Simulation summary

When the reaction O-H* + SiMe3(NEt2) → O-SiMe3* + HNEt2 (first ligand exchange) on hydroxylated monoclinic HfO₂(1̄11) with 2.3×10¹⁴ cm⁻² terminal and 2.3×10¹⁴ cm⁻² bridging OH groups (1.31 nm² cell) is calculated with ωB97M-V//r2SCAN+rVV10 (remark: r2SCAN+rVV10 missed its lab check on barriers; a lower path may exist), the surface reaction barrier from the adsorbed reactant, E_act is 0.78 eV, the ΔE‡ measured from the infinitely separated reactants is -0.32 eV, the reverse activation barrier measured from the adsorbed final state is 1.12 eV and the energetic span of the reaction path, desorption included (largest rise from any state to a later one) is 0.78 eV.
When the reaction Si-O + H2O → Si-OH + H-O of one molecule with one Si-O bond in amorphous SiOCN with 11 at.% H (Si₄₀O₄₀N₁₈C₁₀H₁₄ model) (at the bond with the lowest transition state found) is calculated with rev-vdW-DF2 on r2SCAN+rVV10 geometries (remark: barely checked against measurements; the glass is a bond-switching model; probably about 0.2 eV too low, to judge by coupled cluster on molecules), the activation barrier ΔE‡ referenced to the molecule's most stable precursor state at the bond is 0.97 eV.
When the reaction Si-N + H2S → Si-SH + H-N of one molecule with one Si-N bond in Si₃N₄ glass (at the bond with the lowest transition state found) is calculated with r2SCAN+rVV10 (remark: barely checked against measurements; a learned potential made the glass; probably about 0.2 eV too low, to judge by coupled cluster on molecules; the molecule may have easier ways to react; the molecule is no longer intact at the start), the activation barrier ΔE‡ referenced to the molecule's most stable precursor state at the bond is 0.42 eV.
When the reaction GeH4(g) + H* → GeH3* + H2(g) (exchange with a surface group; the molecule's Ge atom gives one of its own H atoms to the leaving group, and takes the surface's) at a surface Si atom on H-covered Si(001)-2×1 (2.36 nm² cell) is calculated with ωB97M-V//r2SCAN+rVV10 with a CCSD(T) cluster correction (remark: not checked against measurements), the surface reaction barrier from the adsorbed reactant, E_act is 2.24 eV, the ΔE‡ measured from the infinitely separated reactants is 1.98 eV, the reverse activation barrier measured from the adsorbed final state is 2.31 eV and the energetic span of the reaction path, desorption included (largest rise from any state to a later one) is 2.24 eV.
We ran HSE06-D3(BJ)//r2SCAN+rVV10 on the reaction Si2H6(g) → Si2H5* + H* (dissociative adsorption) at the two atoms of one dimer (bare Si and bare Si) on clean 2×1-reconstructed Si(001) surface with one As impurity just beneath the reaction site (2.36 nm² cell) (remark: r2SCAN+rVV10 missed its lab check on barriers; a lower path may exist; its electronic state is in doubt) and found that its surface reaction barrier from the adsorbed reactant, E_act is 0.53 eV, its ΔE‡ measured from the infinitely separated reactants is -0.23 eV, its Ea,rev is 2.26 eV and its overall energy barrier (largest rise from any state to a later one) is 0.53 eV.
We ran r2SCAN+rVV10 on the etch step *Al + *OH + HCl(g) → *Al-Cl + H2O(g) (HCl turning OH into H2O) on amorphous Al₂O₃ surface with an OH density of 7.2 nm⁻² (1.11 nm² cell) (remark: not checked against measurements; a higher saddle may lie on the way; one patch of a glass that a learned potential made; the saddle covers only a later part of the step; the surface is metastable, as it has a lower form) and found that its energy barrier from the start of the reaction path is 0.30 eV, its relative energy of the transition state, with the separated reactants as zero is -0.53 eV and its effective barrier including desorption, defined as the largest rise from any state to a later state is 0.39 eV.
When the reaction Mo(CO)6 → Mo(CO)5* + CO on hydrogen-passivated Si₀.₅Ge₀.₅(100)-(2×1) surface with a single H on every dimer atom (1.22 nm² cell) is calculated with rev-vdW-DF2//r2SCAN+rVV10 (remark: r2SCAN+rVV10 missed its lab check on barriers; one random arrangement of the alloy), the ETS − EIS, with the adsorbed state as initial state (IS) is 1.36 eV and the transition-state level, with the zero of energy at the separated reactants is 1.00 eV.
When the reaction 2 Sb (top layer) → Sb2(g) + a dimer vacancy (desorption of a group V dimer) at the two atoms of one dimer (bare Sb and bare Sb) on clean Si(001)-2×1, strained by −3.0% in its plane, with its top layer of Sb (2.22 nm² cell) is calculated with HSE06-D3(BJ)//r2SCAN+rVV10 (remark: not checked against measurements; for the first to leave a perfect terrace), the forward activation energy is 3.44 eV, the reverse activation barrier measured from the adsorbed final state is 0.13 eV and the energetic span of the reaction path, desorption included (largest rise from any state to a later one) is 4.65 eV.
When the reaction MeSH → CH3S* + H* (by C-H scission; MeSH = methanethiol) on clean (111) facet of Cu (0.88 nm² cell) is calculated with r2SCAN+rVV10 (remark: this method missed its lab check on barriers), the ETS − EIS, with the adsorbed state as initial state (IS) is 1.44 eV and the transition-state level, with the zero of energy at the separated reactants is 0.58 eV.
When the reaction WF5* → WF4* + F* (further dissociation; following WF6 → WF5* + F*; the grafted W is bonded to three Ir of the surface) on unpassivated Ir(111) surface (1.02 nm² cell) is calculated with RPBE//r2SCAN+rVV10 (remark: not checked against measurements), the energy barrier measured from the start of the path is 0.07 eV and the Ea,rev is 0.11 eV.
We ran HSE06-D3(BJ)//r2SCAN+rVV10 with a CCSD(T) cluster correction on the etch step (*O)SiF3 + CF2(g) → SiF3-CF2-*O (CF2 inserting into the Si-O back bond; once the site has reacted with 1 HF) on amorphous SiO2 with 4.1 F per nm² (at a site with one Si that starts bonded to F at 1.56, F at 1.57, F at 1.57 and O at 1.61 Å, whose 1.61 Å bond breaks, 1.45 nm² cell) (remark: r2SCAN+rVV10 missed its lab check on barriers; one patch of a glass that a learned potential made; one site of one small amorphous model; the surface is metastable, as it has a lower form) and found that its E(TS) − E(adsorbed reactants) is 0.91 eV, its transition-state energy minus the sum of the isolated reactant energies is 0.76 eV, its Ea,rev is 1.40 eV and its overall energy barrier (largest rise from any state to a later one) is 0.91 eV.
When the reaction MoOCl4 → MoOCl3* + Cl* at a full inhibitor layer of 3-hexyne (bound by hexyne → C6H9* + ½ H2; 3.4 per nm²) on clean (110) facet of W (1.48 nm² cell) is calculated with rev-vdW-DF2//r2SCAN+rVV10 (remark: not checked against measurements; its electronic state is in doubt; the adsorbed precursor is ionized, so this holds only at about one per cell), the ETS − EIS, with the adsorbed state as initial state (IS) is 1.30 eV.